Simulation summary

crystal	space group	system	functional	remark	result
HfGeTe	P4/nmm	-	r²SCAN+rVV10	-	net magnetic moment 0.0 μB per atom
RbPd2S2	I4/mmm	-	r2SCAN	-	density 5.38 g/cm³; energy above competing phases 247 meV/atom; cohesive energy 3.50 eV/atom; states at Fermi level 0.97 per eV per atom
LiGaSi2N4(110) slab	I-42m, no. 121	-	r2SCAN	-	surface energy 2.0 J/m²
RbHS	P21/m, no. 11	Cl replacing S (Cl_S)	the study of a defect in HSE06 (on r²SCAN+rVV10's structures)	-	defect's acceptor level by HSE06, above the valence-band top 2.40 eV; defect's deepest level by HSE06, from the nearer band edge 1.92 eV; donor level below the conduction-band bottom, by HSE06 1.92 eV
intermetallic Mg2Ni2Sn	P4/mbm, no. 127	-	r2SCAN	-	formation energy -0.1 eV per atom
rubidium dysprosium oxide RbDyO2	R-3m, no. 166	N replacing O (N_O)	r²SCAN, against HSE06's band edges	4f levels left out	defect's deepest level, from the nearer band edge 2.43 eV; defect's donor level, below the conduction-band bottom 3.63 eV; defect's acceptor level, above the valence-band top 2.43 eV
alpha-CaAlF5	C2/c, no. 15	-	a learned potential, on slabs that it relaxed and DFT didn't	-	mean surface energy of the equilibrium shape, from slabs that a learned potential relaxed and DFT didn't 0.64 J/m²; share of the equilibrium shape on its main form of face, from slabs that a learned potential relaxed and DFT didn't 56 %; flatness of the equilibrium shape, from slabs that a learned potential relaxed and DFT didn't 1.31; elongation of the equilibrium shape, from slabs that a learned potential relaxed and DFT didn't 1.29; sphericity of the equilibrium shape, from slabs that a learned potential relaxed and DFT didn't 0.86
gold phosphide Au3P2	P6/mmm, no. 191	-	r2SCAN	-	net magnetic moment 0.0 μB per atom